When trigonal HgSb2 [P-3m1, #164] is calculated with DFT-PBEsol, the volume is 28 Å³/atom.
When trigonal Ca2H3Br [P-3m1, #164] is calculated with r²SCAN+rVV10, the hole mass in the heaviest direction is 1.96 mₑ, the holes' distance to the next band at their edge is 3.00 eV, the electrons' least distance to the next band, among the states near their edge is 0.42 eV, the holes' least distance to the next band, among the states near their edge is 3.00 eV, the mean mass of the heavier carrier is 0.69 mₑ and the ratio of the heavier carrier's mean mass to the lighter one's is 2.43.
When Li2ZnAlSi2 [P-4m2] is calculated with DFT (r2SCAN), the density is 2.66 g/cm³, the cohesive energy is 3.08 eV/atom and the states at Fermi level is 0.313 per eV per atom.
We ran r²SCAN+rVV10 on hexagonal Mg3SbN [P6_3/mmc, #194] and found that its magnetic moment is 0.0 μB/atom.
We ran r²SCAN+rVV10 on orthorhombic SrCaGa6 [Pmm2, #25] and found that its volume is 21 Å³/atom.
When orthorhombic TlVO2F2 [Pbcm, #57] is calculated with hybrid DFT (HSE06), the calculated least direct gap is 3.03 eV and the calculated band gap with spin-orbit coupling is 2.80 eV.
When rhombohedral NiBeSi3 [R3m, #160] is calculated with DFT (r2SCAN), the formation energy is 0.0 eV/atom.
We ran r²SCAN with spin-orbit coupling on orthorhombic InTeI [Pmmn, #59] and found that its spin splitting at the valence edge in r2SCAN is 0.000 meV, its Rashba coefficient of the valence edge in r2SCAN is 0.00 eV Å, its spin splitting at the conduction edge in r2SCAN is 0.000 meV, its Rashba coefficient of the conduction edge in r2SCAN is 0.00 eV Å and its valley splitting of the valence edge in r2SCAN is 0.000 meV.
We ran r²SCAN+D4 on monoclinic W2O5Cl2 [C2/m, #12] and found that its formation energy is -2.0 eV/atom.
We ran DFT (r2SCAN) on tetragonal Mg2Rh [I4/mmm, #139] and found that its phonon-limited resistivity at 300 K along the best direction is 4.96 μΩ cm, its ratio of the highest to the lowest resistivity by direction is 1.40, its phonon-limited resistivity at 77 K by Ziman's formula in r2SCAN is 0.94 μΩ cm, its rise of the phonon-limited resistivity with temperature at 300 K in r2SCAN is 0.37 % per K, its Drude lifetime of the electrons at 300 K in r2SCAN is 25.8 fs and its plasma energy in r2SCAN is 5.56 eV.
When β-NaFeO2-type ZnGeN2 is calculated with DFT (r2SCAN), the density is 6.07 g/cm³, the energy above competing phases is -229 meV/atom and the cohesive energy is 4.07 eV/atom.
We ran r²SCAN, static, by perturbation theory on monoclinic LiCdAsS3 [Cc, #9] and found that its powder's static d is 13.77 pm/V and its largest static d for like polarisations is 26.51 pm/V.